## TiMo2ReTe8 (space group P-6m2, No. 187), under 4 GPa
rev-vdW-DF2 results
density of electronic states g(E) within roughly 0.4 eV on either side of the Fermi level: 0.467 states/eV per atom